ωB97M-V/SMD//B3LYP-D4 with no outer waters gives [Au(C2H4NO2)(OH)(H2O)]+ in aqueous media (square planar, singlet, ligand bound by 1 amine N and 1 carboxyl O; ligand, in any protonation state: glycinate) a Wiberg bond order from Au to the ligand's amine N of 0.51, a Wiberg bond order from Au to the ligand's carboxyl O of 0.36, a Wiberg bond order from Au to hydroxide of 0.53 and a Wiberg bond order from Au to water of 0.29.